Simulation summary

bare Pd(111) surface, O atom (in ClMoO2; bonded to Mo, and to Pd of the surface) of the adsorbed product of the step MoO2Cl2 → MoO2Cl* + Cl*, adsorbed at an areal density of 0.95/nm² | RPBE ΔSCF on r²SCAN+rVV10 geometries (remark: not checked against measurements; the product may have lower forms) | chemical shift of the oxygen 1s binding energy relative to oxygen bonded to molybdenum in MoO2Cl2 vapour, corrected by adding the work function of the adsorbate-free surface -3.43 eV
a-InZnO (In:Zn = 1:1), O atom (neighbours Zn at 2.05 Å (which has 4 O), Zn at 2.07 Å (4 O), In at 2.26 Å (6 O), In at 2.37 Å (6 O); 3.35 Å from the defect) at an O vacancy holding one H (charge -1; as H on metal; the missing O was bonded to 4 In; nearest metals In at 1.9 Å, In at 2.1 Å, In at 2.3 Å, In at 2.6 Å and Zn at 3.1 Å) | HSE06 ΔSCF on r²SCAN geometries (remark: not checked against measurements; a learned potential made the glass; it may ionize in a larger cell; metals trap two of the electrons, and in HSE06 such forms are almost never as stable as charge +1; without the cell's charged background, about 0.2 eV higher per unit of positive charge) | oxygen 1s core-level binding energy minus its mean value in the film without defects -0.78 eV
o-Hf0.5Zr0.5O2(100)/a-SiO2 heterostructure, O atom (bonded to 2 Si at 1.60 to 1.61 Å with an angle of 131°; 4.4 Å from the defect's centre; 2.0 Å into the amorphous SiO2 from the interface) at an O vacancy (charge +2; 0.7 Å into the amorphous SiO2 from the interface) in a stack | PBEsol ΔSCF on HSE06 geometries (remark: atoms' shifts narrowly missed their lab check; one small model of the interface; the alloy is an ordered stand-in; atoms move off their sites; not converged with the cell's size) | O 1s core-level shift relative to the same atom in the defect-free structure 0.79 eV | initial-state term of ΔEB(O 1s) relative to the same atom in the defect-free model -0.10 eV
amorphous HfO2 between Ti3AlC(001) electrodes, O atom (bonded to 1 Al at 1.85 Å and 2 Hf at 2.03 to 2.73 Å; 2.0 Å into the amorphous HfO2 from the electrode's outer plane) in a stack | LAK ΔSCF on r²SCAN geometries (remark: atoms' shifts narrowly missed their lab check; one small model of the interface; the stack's own moments are left out; the shift's zero is unsure by a few tenths of an eV) | ΔEB(O 1s) relative to the a-HfO2 average taken 3–5.5 Å from the metal electrode -1.23 eV
underdense amorphous InGaZnO4 of density 5.24 g/cm³, O atom (of a hydroxyl; neighbours Zn at 1.95 Å (which has 4 O), In at 2.19 Å (6 O); H at 0.963 Å; 0.96 Å from the defect) at interstitial H (charge -1; as a hydroxyl; nearest metals Zn at 2.5 Å, Ga at 2.7 Å, In at 2.9 Å, Ga at 3.3 Å and Ga at 3.6 Å) | r²SCAN ΔSCF (remark: a learned potential made the glass; metals trap two of the electrons, and in HSE06 such forms are almost never as stable as charge +1; includes a lasting rearrangement of the glass; without the cell's charged background, about 0.2 eV higher per unit of positive charge) | oxygen 1s core-level binding energy minus its mean value in the film without defects 0.90 eV
amorphous SiO2 capped with amorphous HfO2, O atom (bonded to 4 Hf at 2.15 to 2.33 Å; 2.2 Å into the amorphous HfO2 from the interface) in a stack | HSE06 ΔSCF (remark: atoms' shifts narrowly missed their lab check; one small model of the interface) | O 1s binding energy shift relative to the average inside the amorphous HfO2 0.00 eV
As-terminated In0.5Ga0.5As(001) capped with Al2O3, O atom (bonded to 4 Al at 1.81 to 2.01 Å; 5.8 Å into the amorphous Al2O3 from the interface) in a stack | r²SCAN ΔSCF on HSE06 geometries (remark: atoms' shifts narrowly missed their lab check; one small model of the interface; the alloy is an ordered stand-in) | O 1s binding energy shift relative to the average inside the amorphous Al2O3 0.62 eV
amorphous In-Ga-Zn oxide (In:Ga:Zn = 1:3:6), O atom (neighbours Ga at 1.80 Å (which has 4 O), Ga at 1.85 Å (4 O), Zn at 2.06 Å (4 O); 3.22 Å from the defect) at an O vacancy (charge +2; the missing O was bonded to 2 Ga and 1 Zn; nearest metals Ga at 1.8 Å, Zn at 2.0 Å, Ga at 2.7 Å, Zn at 3.0 Å and Zn at 3.5 Å) | LAK ΔSCF on r²SCAN geometries (remark: not checked against measurements; a learned potential made the glass; includes a lasting rearrangement of the glass; without the cell's charged background, about 0.2 eV higher per unit of positive charge) | oxygen 1s core-level binding energy minus its mean value in the film without defects 0.08 eV
hydroxylated monoclinic HfO2(-111) surface (2.3 terminal OH/nm², 2.3 bridging OH/nm²), O atom (in CH3O3S; bonded to S; accepting an H bond from O) of the adsorbed product of the step OH* + MeSO3H → O3SMe* + H2O, adsorbed at an areal density of 0.76/nm² | r²SCAN ΔSCF on r²SCAN+rVV10 geometries (remark: not checked against measurements; the product may have lower forms) | ΔEB(O 1s) vs. S-bound O in CH3SO3H(g) -1.09 eV | initial-state part of the O 1s shift (relative to O bonded to S in gaseous MeSO3H) 0.37 eV | final-state (screening) part of the O 1s shift (relative to O bonded to S in gaseous MeSO3H) -1.46 eV
HZO (Pc), polar orthorhombic phase, Hf and Zr in alternate (001) planes, atom: O with 2 Hf at 2.04 to 2.13 Å and 1 Zr at 2.17 Å | r²SCAN ΔSCF (remark: such values missed their lab check) | O 1s core-level binding energy shift relative to the average over O sites in the perfect crystal -0.22 eV
alpha-quartz silica, complex formed by a silicon monovacancy and hydrogen at an interstitial site, charge -3, atom: O with 1 H at 1.06 Å and 1 Si at 1.58 Å, 1.1 Å from the defect | PBEsol ΔSCF on r²SCAN geometries (remark: such values missed their lab check; an unsure alignment) | O 1s core-level shift (CLS) referenced to the ideal bulk crystal -3.63 eV
amorphous indium gallium zinc oxide with an atomic ratio of In:Ga:Zn = 1:3:2, O atom (neighbours Ga at 1.86 Å (which has 4 O), Ga at 1.88 Å (4 O), Ga at 1.88 Å (4 O); 2.98 Å from the defect) at an O vacancy holding one H (charge +1; as H on metal; the missing O was bonded to 1 In, 1 Ga and 1 Zn; nearest metals Zn at 1.8 Å, In at 2.2 Å, Ga at 2.7 Å, Zn at 3.3 Å and Zn at 3.7 Å) | LAK ΔSCF on r²SCAN geometries (remark: not checked against measurements; a learned potential made the glass; without the cell's charged background, about 0.2 eV higher per unit of positive charge) | oxygen 1s core-level binding energy minus its mean value in the film without defects 1.15 eV